Calculated properties

Ni on In's site in zinc-blende InP [F-43m] (charge -1, 2 unpaired electrons, no free-carrier scattering) was studied in PBEsol (partly with r²SCAN force constants) + T-matrix and Boltzmann transport (remark: the same calculation in r2SCAN missed its lab check on dopants that give free carriers; the defect's scattering is probably a little low; leaves out scattering by the defect's spin or reorientation; rough, as it's largely extrapolated to long waves; from a small supercell, whose images affect the defect strongly; sensitive to a small gap between the defect's levels), where its phonon thermal conductivity at 300 K and a defect density of 1 × 10²¹ cm⁻³ equals 3.93 W/(m K). An O atom (neighbours Zn at 1.98 Å (which has 4 O), In at 2.10 Å (6 O), Zn at 2.11 Å (5 O), In at 2.15 Å (7 O)) in indium zinc oxide (amorphous, 2 In per 1 Zn) (pristine structure from quench run 4, 1 eV line broadening, absolute energy scale set by the measured peak of ZnO) was studied in r²SCAN with a full core hole (remark: such values missed their lab check; a learned potential made the glass), where its oxygen K-edge photoabsorption onset (defined by σ reaching 0.25 Mb) equals 531.79 eV, its normalized first moment of the O K-edge XAS spectrum over 528–548 eV equals 538.82 eV, its E_peak (O K-edge XAS, peak 1 of 3) equals 533.8 eV, its energy of the 2nd of 3 peaks in the O K-edge XANES equals 537.9 eV and its O K-edge absorption peak energy (3rd of 3 peaks) equals 544.0 eV. Within r²SCAN+rVV10, the reaction OH* + N2H4 → NHNH2* + H2O (surface group's replacement) on hydroxylated wz-ZnO(0001) with 5.6 bridging OH per nm² (1.08 nm² slab cell) (remark: not checked against measurements; the polar slab has an unscreened field; the product isn't quite the equation's) is found to have an apparent barrier referenced to separated reactants of -1.31 eV and a reverse activation energy from the adsorbed products of 0.07 eV. One H2O molecule in Hf2Si2O5N2 (amorphous) (most favorable site in one cell, center to nearest glass atom 2.45 Å before insertion, shortest contact after insertion 1.98 Å for H–O, no thermal motion) was studied in r²SCAN+rVV10 (remark: a learned potential made the glass; for the intact gas, which may also react with the glass), where its q_Bader(molecule) equals 0.03 e, its bond length (maximum over the molecule's bonds) equals 0.978 Å, its maximum displacement d_max of any glass atom equals 0.31 Å and its E_strain (glass) equals 0.36 eV. hydrogen adatom layer on the aluminum-terminated Ni2Al3(10-11) surface (simulation cell of 1.21 nm² in the surface plane) was studied in rev-vdW-DF2 (remark: not checked against measurements; the surface itself rearranges; at best metastable in rev-vdW-DF2), where its adlayer formation energy per adsorbate at 24.0/nm², with gas-phase H2 as the reference state equals 0.00 eV. Within r²SCAN+rVV10, a neutral Zn atom on In's site in clean InSb(110) (1.80 nm² cell) is found to have an average Zn–host bond length in the topmost atomic layer of 2.62 Å, a bond length averaged over all bonds from a second-atomic-layer Zn atom to the host lattice of 2.67 Å, an average bond length between Zn in the third atomic layer and its host neighbors of 2.65 Å, an average Zn–host bond length in the fourth layer of 2.65 Å and an average Zn–host bond length for Zn in the sixth atomic layer of 2.65 Å. Within rev-vdW-DF2, the reaction Ni(CH2CHCH2)(Cp)* + H* → Ni(CH2CHCH2)* + CpH* on Ni/Si-terminated NiSi(010) (axes b < a < c) (remark: this method missed its lab check; the saddle is only one stage's, and another may be higher; DFT didn't follow the whole path) is found to have an E_a relative to separately adsorbed reactants of 1.06 eV. The band of the Mo-O stretch of O bonded to three La and Mo (mixed with the symmetric La-O stretch of O bonded to three La and Mo; one mode per cell) at the reacting site after the step O-H* + MoO2Cl2 → O-MoO2Cl* + HCl on hexagonal La2O3(0001) hydroxylated to 10.0 OH groups per nm² (lateral cell size 1.2 nm²) was studied in rev-vdW-DF2 (remark: such values missed their lab check in r2SCAN+rVV10; one of several forms of this termination; the product may have lower forms), where its band position (harmonic approximation) equals 712 cm⁻¹.